Rb3PdF5 (space group No. 127)
functional: DFT (r2SCAN)
magnetic moment: 0.0 Bohr magnetons per atom